Simulation summary

We ran r²SCAN+rVV10 on an α-In<sub>2</sub>Se<sub>3</sub>-type monolayer of In<sub>2</sub>Se<sub>2</sub>Te (Se-In-Se-In-Te from the bottom) (fixed-lattice homogeneous reversal starting from fourfold metal below and sixfold above, s the path length over all atoms, polar form whose fourfold metal lies below) (remark: not checked against measurements; rough, as the gap is nearly or fully closed) and found that its height of the middle anion above the metals' mean at s = 5.07 Å is -0.43 Å.